Computed values

crystal; functional; length of the breaking C-H bond in the transition state [Å]; H–O distance in the transition state, forming bond [Å]; magnitude of the TS imaginary frequency with the slab atoms held fixed [cm⁻¹]; Q_ads^TS (Bader, net) [e]; zero-point vibrational energy correction to the forward reaction barrier [eV]
the reaction cyclo[CCHCHCHCHCH]* + O* → cyclo[CCCHCHCHCH]* + OH* on Rh(100); rev-vdW-DF2; 1.47; 1.15; 1027; -0.85; -0.12